{"formula": "nonpolar o-phase (Pbcn) Hf0.5Zr0.5O2 (101) film with 8 layers of metal ions and vacuum on both sides", "case": "indexed on a 4.9 × 5.7 × 5.2 Å cell, Hf and Zr in alternate planes, with 3 H2O taken up on each face per 41 Å² cell", "xc": "one-shot HSE06 on r2SCAN+rVV10 orbitals and geometries", "remark": "the same calculation in r2SCAN+rVV10 missed its lab check; the bare film is only metastable", "energy change from the bare film (per H2O taken up, negative if favorable) [eV]": -1.327}
{"formula": "slab model of the orthorhombic Pca21 ZrO2 (010) surface (free-standing, 6 cation layers)", "case": "polar axis c, with 2 NH3 taken up on each face per 27 Å² cell", "xc": "HSE06 on r2SCAN+rVV10 geometries", "remark": "not checked against measurements; the bare film is only metastable", "energy change from the bare film (per NH3 taken up, negative if favorable) [eV]": -0.981}